Compound, Case, Functional, Remark, Result
hydrolytic cleavage of the silicon–nitrogen bond of the SiCN model compound SiF3-N(CH3)SiH3 facilitated by aqueous H3PO4, "3 additional explicit waters, etchant concentration 1 mol/L, associative mechanism, alternative to the lowest-energy path located", PBE0-D3(BJ)/SMD//B3LYP-D4, "this method missed its lab check; rough, as a constrained structure stands in for a saddle; ωB97M-V's Si-N barriers are far below those from measured etch rates", largest free energy barrier at 25 °C measured from the reactants or any preceding minimum 48.9 kJ/mol
clean β-Si3N4(10-10) slab, "surface N atom (bonded to 2 Si, and to Hf of the adsorbate; level with the adsorbate-free surface's top heavy atom) beside reacted Hf(NMe2)4 (split into C6H17HfN3 (on N and Si), H (on N) and C2H6N (on Si)), surface coverage 0.76 nm⁻²", r2SCAN+rVV10, other products may be lower, smallest bond length d(N–Si) 1.70 Å; distance from N to its farthest bonded Si neighbor 1.72 Å; substrate–adsorbate bond distance d(N–Hf) 2.06 Å
a-InGaO (In:Ga = 3:1), "O atom (bonded to 4 In; 3.56 Å from the defect) at an O vacancy holding one H (charge +1; as H on metal; the missing O was bonded to 3 In and 1 Ga; nearest metals In at 2.0 Å, In at 2.4 Å, Ga at 2.5 Å, In at 2.6 Å and In at 2.8 Å)", LAK on r2SCAN geometries, "such values missed their lab check; a learned potential made the glass; includes a lasting rearrangement of the glass; the sign means little, as η is near 1", ¹⁷O NMR quadrupolar coupling parameter C_Q -1.90 MHz
gaseous TaF4(NCO), name: tetrafluoro(isocyanato)tantalum, binary-encounter-Bethe (BEB) theory on G0W0 levels//ωB97X-D3(BJ), not checked against measurements, total electron ionization cross section at 200 eV 11.4 Å²; total electron ionization cross section at 500 eV 7.45 Å²; total electron ionization cross section at 1000 eV 4.72 Å²